Calculated properties

Co [P63/mmc], in shear on (11-20) along [0001], other stresses relaxed | PBEsol (remark: past the first instability in PBEsol) | relative volume change at 12.2% shear strain 0.7 % | relative volume change at 14% shear strain 0.9 % | relative volume change at 15.5% shear strain 1.1 % | relative volume change at 17.5% shear strain 1.3 % | relative volume change at 21% shear strain 1.7 %
Ru (ruthenium) [#194], ordered substitutional alloy with Ag occupying 1/16 of the Ru sites, neutral Ru15Ag cell of symmetry P-6m2, in tension along [0001], other stresses relaxed | r2SCAN (remark: run without spin, though a magnetic state lies lower at the highest stress) | ΔV/V_0 at 12.5% tensile strain 7.3 % | ΔV/V_0 at 15% tensile strain 8.7 % | ΔV/V_0 at 17.5% tensile strain 10.2 % | ΔV/V_0 at 20% tensile strain 11.6 %